Computed values

monoclinic zirconium(IV) oxide (space group P2$_{1}$/c, no. 14), Ti incorporated on the Zr sublattice complexed with the F interstitial, charge -1, atom: Ti with 7 O at 1.86 to 2.56 Å, part of the defect by r2SCAN ΔSCF (remark: such values missed their lab check, which had only other elements) -> core-level Ti 2p binding-energy shift (relative to Ti on Zr's site at charge 0) -0.29 eV, initial-state part of the Ti 2p shift (relative to Ti on Zr's site at charge 0) -0.33 eV, final-state (screening) part of the Ti 2p shift (relative to Ti on Zr's site at charge 0) 0.04 eV
4H-carborundum (space group P6$_{3}$mc, no. 186), Ti incorporated on the Si sublattice complexed with a missing C atom, 4H polytype, charge +2, on the C site with 4 Si at 1.88 to 1.90 Å and the Si site with 4 C at 1.88 to 1.89 Å, atom: Ti with 3 C at 1.99 to 2.04 Å, part of the defect by r2SCAN ΔSCF (remark: such values missed their lab check, which had only other elements) -> core-level Ti 2p binding-energy shift (relative to Ti on Si's site at charge 0) 1.33 eV, initial-state part of the Ti 2p shift (relative to Ti on Si's site at charge 0) 1.66 eV, final-state (screening) part of the Ti 2p shift (relative to Ti on Si's site at charge 0) -0.33 eV